r2SCAN ΔSCF on r2SCAN+rVV10 geometries gives a Cl atom (in Cl2HMoO2; bonded to Mo; one of 2 alike) of reacted MoO2Cl2 (split into Cl2MoO (on H and Si) and O (on Si)) on Si(111):H with a single H on every topmost Si atom (coverage 0.87 per nm²) (remark: not checked against measurements; other products may be lower) a core-level Cl 2p3/2 binding-energy shift (relative to Cl bonded to Mo in gaseous MoO2Cl2) of -4.34 eV, an initial-state part of the Cl 2p3/2 shift (relative to Cl bonded to Mo in gaseous MoO2Cl2) of -2.54 eV and a final-state (screening) part of the Cl 2p3/2 shift (relative to Cl bonded to Mo in gaseous MoO2Cl2) of -1.80 eV.
r2SCAN+rVV10 predicts that the reaction Et* → CH2=CH2* + H* (ligand's decomposition on a metal; following C2H6 → Et* + H) on unpassivated Mo(110) surface (1.12 nm² cell) has a C-H distance at the transition state (a bond that the reaction breaks) of 1.60 Å and a lower bound on the transition state's imaginary frequency of 945 cm-1.
RPBE//rev-vdW-DF2 predicts that the reaction N(CH3)2* → CH3NCH2* + H* on Al/Ni-terminated NiAl(110) has an activation barrier from the adsorbed reactant of 0.99 eV.
BEEF-vdW on rev-vdW-DF2 geometries gives an ordered monolayer of the silanetriol C8H20O3Si (O-H* + R-Si(OH)3 → O-Si(OH)2R* + H2O, R = octyl) on 4H-SiC(0001), with one OH on each top Si atom (4.07 molecules per nm², 1 per cell) (remark: not checked against measurements; on the hexagonally stacked one of this polytype's two terraces; the silanes aren't cross-linked) a reaction energy per molecule (from the uncoated surface and the gas, negative if favourable) of -0.45 eV.